Calculated properties

- Rb2AuCl [Cmcm, orthorhombic]: WC theoretical smallest direct gap 0.181 eV
- V2TaCrNb2C6 [C2]: MACE-MPA-0 (machine-learned potential) (remark: not the ground state) shear modulus (Hill average) 143.6 GPa, Young's modulus (Hill average) 368.7 GPa, highest zone-centre vibration of the computed cell 693.9 cm⁻¹, Poisson's ratio (Hill average) 0.284, longitudinal speed of sound in a polycrystal 7.684 km/s, transverse speed of sound in a polycrystal 4.221 km/s